formula; symmetry; case; theory; closest separation of the Bi atom pair [Å]
BiSb11Te12; Pm; close pair; r²SCAN+D3(BJ); 4.307
Sc7BiTe2Se2; P1; middle pair; GGA-PBEsol; 3.815
Ga8BiSe7; Aem2; far pair; r²SCAN+D3(BJ); 6.867